formula, space group, system, method, linear thermal expansion at 300 K in dynamics under a potential corrected by DFT [10⁻⁶/K]
SbOBr, C2/m, temperature: 800, "PET-MAD corrected by r²SCAN+D4, by classical dynamics at 300 K", 24.1